{"compound": "Nb-W-Mo compound Nb2W2Mo", "space_group": "C2/m, #12", "system": "(100) surface, film thickness 6.5 Å", "method": "LDA", "density of states within about 0.2 eV of the Fermi energy [states/eV per atom]": 1.038}
{"compound": "HfZrSn2S8 (hafnium zirconium tin sulfide)", "space_group": "Pm, #6", "system": "nanosheet, 2-layer", "method": "MS2", "computed smallest direct gap [eV]": 1.824}
{"compound": "RhCo", "space_group": "R-3m", "system": "(11-20) surface, 6.5 Å film", "method": "PBEsol", "work function Φ [eV]": 4.6}
{"compound": "Bi3SbSe3Te3", "space_group": "Cm, #8", "method": "LDA", "remark": "doubtful: the gap is so narrow that the bands may be crossed or inverted", "computed VBM–CBM gap [eV]": 0.1}
{"compound": "tetradymite Bi2Te2S", "system": "nanosheet, layer count 1", "method": "MACE-MPA-0+D3(BJ) (machine-learned potential)", "cleavage energy E_cl [J/m²]": 0.4}
{"compound": "InGaBi2", "space_group": "R-3m", "system": "(11-20) surface, 6.4 Å film", "method": "r2SCAN", "remark": "doubtful", "density of states within about 0.2 eV of the Fermi energy [states/eV per atom]": 0.500}
{"compound": "Hf2ZrTiN4 (hafnium zirconium titanium nitride)", "space_group": "C2/m, #12", "system": "point defect Ti_Zr⁰, supercell size: 32 atoms", "method": "r2SCAN", "density of states within about 0.4 eV of the Fermi energy [states/eV per atom]": 0.380}
{"compound": "ZrNbCN", "space_group": "R3m, #160", "method": "r2SCAN", "density of states within about 0.4 eV of the Fermi energy [states/eV per atom]": 0.314}
{"compound": "L12 PdCu3(111) surface", "space_group": "Pm-3m, #221", "system": "film thickness 8.6 Å", "method": "WC", "remark": "doubtful: it includes the strain energy of another functional's geometry", "E_surf [J/m²]": 1.6}
{"compound": "GeSSe", "space_group": "P3m1, #156", "method": "r²SCAN+D3(BJ)-ATM", "atomic volume [Å3/atom]": 22}
{"compound": "Si2CGe", "space_group": "R3m", "method": "TPSS", "density of states within about 0.4 eV of the Fermi energy [states/eV per atom]": 0.180}
{"compound": "L21 MnNi2Sb(110) surface", "system": "film thickness 6.3 Å", "method": "PBEsol", "E_surf [J/m²]": 1.3}
{"compound": "SnSSe", "space_group": "P3m1, #156", "system": "point defect P_S (site 2 of 3), 1 of 12 replaced", "method": "HSE06+D3(BJ)", "computed gap between the highest occupied and lowest unoccupied levels [eV]": 0.018}
{"compound": "Pt6GeSi5", "space_group": "Pm, #6", "method": "r2SCAN", "computed VBM–CBM gap [eV]": 0.0}
{"compound": "ScTaH2 (scandium tantalum hydride)", "space_group": "Pmmm, #47", "system": "point defect C_i⁰, supercell size: 32 atoms, reference: pure elements", "method": "PET-OMAD-S (machine-learned potential)", "ΔE_f [eV]": 0.2}
{"compound": "SnSi3 (tin silicide)", "space_group": "P2/m, #10", "system": "(100) surface, 5.7 Å thick hydrogen-passivated film", "method": "HSE06@PBE", "computed VBM–CBM gap [eV]": 2.0}